When the F interstitial in bixbyite Dy2O3 is calculated with HSE06 hybrid DFT (remark: a lower state may be missing; a further charge may be stable; this method missed its lab check), the most positive stable charge state is 1 e. When vanadium (V, which isn't a vacancy) on Al's site in rhombohedral LaAlO3 (space group R-3c) is calculated with r2SCAN with HSE06 band edges (remark: this method missed its lab check), the most positive stable charge state is 2 e and the minimum stable charge q_min is -1 e. We ran DD-RSH-CAM on Gd replacing Pb in rock-salt PbSe (space group Fm-3m, cubic) (remark: a further charge may be stable; this method missed its lab check) and found that its most positive stable charge state is 1 e and its minimum stable charge q_min is 0.00 e. When I replacing As in cubic BAs is calculated with DD-RSH-CAM, the most positive stable charge state is 2 e and the minimum stable charge q_min is 0.00 e. When the Ti adatom on free-standing monolayer SnSe (puckered) is calculated with dielectric-dependent range-separated hybrid r2SCAN (remark: a further charge may be stable), the maximum stable charge state is 2 e and the most negative thermodynamically stable charge is -2 e. We ran r2SCAN with HSE06 band edges on the F interstitial in cubic Al3 Ga1 P4 (space group P-43m, cubic) (alloy with ordered site occupancies) (remark: a lower state may be missing) and found that its most positive stable charge state is 1 e and its minimum stable charge q_min is -1 e. We ran HSE06 hybrid DFT on Fe on Y's site in rhombohedral YOF (space group R-3m) (remark: a charge may not be stable; the carriers may be the host's own; this method missed its lab check) and found that its most positive stable charge state is 3 e. We ran r2SCAN+rVV10 with HSE06 band edges on W on Ga's site in GaAlSb2 (space group P-4m2) (an ordered alloy) and found that its most positive stable charge state is 1 e and its minimum stable charge q_min is 0.00 e.